Simulation summary

With HSE06, we obtain for intermetallic Li3Ga in Fm-3m (under biaxial strain of -3.6% in the (110) plane) a calculated band gap of 0.00 eV.